Calculated properties

| Compound | System | Method | Remark | Number of contacts per unit area between film H and electrode Ru atoms [per nm²] | Length of the shortest contact between hydrogen in the film and ruthenium in the electrode [Å] | Mean contact distance between the film's hydrogen and the electrode's ruthenium atoms [Å] | Number of contacts per unit area between film Al and electrode Ru atoms [per nm²] | Length of the shortest contact between aluminum in the film and ruthenium in the electrode [Å] | Mean contact distance between the film's aluminum and the electrode's ruthenium atoms [Å] |
|---|---|---|---|---|---|---|---|---|---|
| (0001)-oriented wurtzite-type AlN between Ru(0001) electrodes at zero bias | 8 cation planes thick, hcp Ru strained to fit the film, abrupt single-domain model, with 1/3 H added for each outermost cation at its top interface, polarized toward the top interface, at the interface that the polarization points toward | r2SCAN+rVV10 | not checked against measurements | 12.0 | 1.84 | 1.86 | 24.0 | 2.67 | 2.88 |